Calculated properties

beta-tridymite silicon dioxide, -1.2% uniaxial strain along [11-20] | PET-OMAD-S (machine-learned potential) | strain energy 1.094 meV per atom | applied uniaxial stress (σ > 0 for tension) -1.708 GPa
Ba2H6CoO6 (P21/c) | HSE06 hybrid DFT | net magnetic moment μ 0.20 μB per atom
Ta2NbPS10 (Pmm2), at 1.5 GPa | DFT (PBEsol) (remark: doubtful: the cells may differ in a second way, such as a distortion that only some of them made, so their differences needn't come from the stated change) | maximum first-shell Ta–neighbour separation r_max 2.487 Å | volumetric change -2.841 %
Cu2InAlO4 (P-3m1), on the lattice of Cu2InGaO4 | DFT (PBE) | C33 347.3 GPa | C44 28.93 GPa | Poisson's ratio νH in the Hill approximation 0.332 | longitudinal sound speed in the polycrystalline material 5.634 km s⁻¹ | polycrystalline shear wave velocity 2.825 km s⁻¹ | Debye temperature from elastic wave velocities 402.7 K
CaGa2 (No. 191) | DFT (PBEsol) | total DOS at the Fermi energy 0.425 states/eV per atom | mean carrier speed at the Fermi energy 7.302 10⁵ m/s
Cu (copper) (No. 139) | AM05 (remark: doubtful) | mean carrier speed at the Fermi energy 10.74 10⁵ m/s
NbTi (Pm-3m) | DFT-LDA | V/N 16.4 Å3/atom
beta-quartz germania | mBJ (remark: doubtful) | harmonic mean of the directional hole effective masses 4.707 m_0
Mg4SnSiO8 (No. 216) | rigid-ion Morse (force field) (remark: without LO-TO splitting) | ω_max(Γ) 894 cm-1
YTaO4 (P-4m2) | DFT (PBEsol) (remark: doubtful) | me* 0.65 m_0
LaAlTe3 (No. 156) | r2SCAN+D3(BJ) | C33 35.81 GPa | C44 10.81 GPa | Poisson's ratio νH in the Hill approximation 0.278
SiSn (No. 216) | MS2 (remark: doubtful: it includes the strain energy of another functional's geometry) | total-energy difference E − E_P3m1 4.55 meV per atom